Calculated properties

## Fe7Ir [I4/mmm]
r2SCAN+SOC results
average DOS within approximately ±0.4 eV of the Fermi level: 0.661 states/eV per atom
highest spin moment of any atom: 2.868 μ_B
largest magnitude of the atomic orbital moment μL: 0.066 μ_B

## calcium metastannate (CaSnO3) [Pnma]
DD-r2SCANH results
calculated max. energy gap near EF: 5.447 eV
calculated HOMO-LUMO gap: 5.447 eV
measured: optical gap = 4.44 eV (perovskite)

## La3Pt3InGaSn [Pm]
BEEF-vdW results
ΔHf: -1.02 eV per atom

## SrYGa [P4/nmm], Va_Y^×, 24-atom cell
HSE06 results
average DOS within approximately ±0.4 eV of the Fermi level: 0.655 states/eV per atom

## Ta12Ag2Ir13 [C2], far pair
r2SCAN results
remark: doubtful: the cells may differ in a second way, such as a distortion that only some of them made, so their differences needn't come from the stated change
E_int of the pair (< 0 for attraction): -0.296 eV

## MnIrSi2 [C2/m]
BEEF-vdW results
average DOS within approximately ±0.4 eV of the Fermi level: 0.320 states/eV per atom

## La2Pt3IrSn4 [C222], Va_Sn^× (site 1 of 3), 30-atom cell, from the pure elements
r2SCAN results
formation enthalpy: 1.94 eV

## La3IrO7 [Cmcm]
LDA results
remark: doubtful: it includes the strain energy of another functional's geometry
ΔHf: -3.00 eV per atom

## Zr2Sn2S7Se [Pm], atomically thin sheet, 2 layers
HSE06+D3 results
cleaving energy: 0.23 J/m2

## CoPd5Cu6Sn4 [Fmmm]
HSE06 results
net spin moment: 0.12 μB/atom

## uraninite (uranous oxide), Cl_O, 1 in 16
PBEsol results
unit cell dimension a: 5.439 Å
average distance from the dopant site to its 4 nearest neighbors: 2.504 Å
relative variation of the volume per atom: 4.736 %

## ZrTaSnSe6 [Cm], sheet, 1 layer
vdW-DF-C09 results
average DOS within approximately ±0.2 eV of the Fermi level: 0.275 states/eV per atom

## FeRhNi6 [P4/mmm], Va_Fe^×, 32-atom cell, from the pure elements
r2SCAN results
formation enthalpy: 1.89 eV

## WPt6In [P4/mmm], neutral In-on-Pt antisite (next to 4 In and 8 Pt), 32-atom cell
HSEsol results
average DOS within approximately ±0.4 eV of the Fermi level: 0.525 states/eV per atom

## Ti2GaC MAX phase [P63/mmc], O substituting for C, 1 in 8
SevenNet-0 (machine-learned potential) results
substitution energy E_sub: -2.61 eV

## Cd2SnSiAs4 [I-4], (100)-oriented surface, 9.0 Å film
PBEsol results
valence band maximum below the vacuum level: 4.80 eV

## WAlN2 [P3m1], (11-20)-oriented surface, 6.0 Å film
HSE06 results
electron affinity: 3.57 eV

## HfTiNi2, (11-20) film, about 8 Å thick (on the ordered crystal's own axes), with Pd for the outermost Ni
HSE06 results
calculated bandgap: 0.00 eV

## BeZn2SeTe2 [P3m1], (11-20)-oriented surface, 10.2 Å film
r2SCAN results
electron affinity: 3.30 eV

## Al7P2As3Sb2 [R3m], Al_i^×, 56-atom cell, from the pure elements
SevenNet-0 (machine-learned potential) results
formation enthalpy: 1.62 eV

## Na3CoO2 [P42/mnm], (100)-oriented surface, 9.3 Å film
HSE06 results
valence band maximum below the vacuum level: 3.44 eV

## AcCuTeO6 [P312], (11-20) surface, 10.4 Å film
PBEsol results
valence band maximum below the vacuum level: 6.31 eV

## Na4LiI5 [Immm], (100) surface, 8.9 Å film
PBEsol results
valence band maximum below the vacuum level: 5.71 eV

## Ir5GaAl4 [P4/mmm], neutral Ir vacancy (site 1 of 3), 40-atom cell, from the pure elements
PET-OMat-S (machine-learned potential) results
formation enthalpy: 1.64 eV